compound & system & theory & remark & surface energy [J/m²] \\
\hline
the (111) surface of non-polar orthorhombic (Pbcn) ZrO2 & with water at a chemical potential of -1.0 eV from a free molecule's energy at 0 K, lowest termination found & r²SCAN+rVV10 & this method missed its lab check; the Pbcn crystal isn't quite a minimum & 1.02 \\